Ga$_{6}$Cu$_{3}$Ca$_{2}$ (P$\bar{6}$2m, hexagonal) by DFT (r2SCAN) => volume 18.1 Å³ per atom